formula, space group, system, method, result
ZrTi2V2N5, I4/mmm, "(110) surface, 8.5 Å film", optB88-vdW, work function 3.25 eV
Al1 Ge1 Pt4 Sc2(0 1 0), "Amm2, no. 38", 7.0 Å film, r2SCAN+SOC, density of states within about 0.2 eV of the Fermi level 0.416 states/eV per atom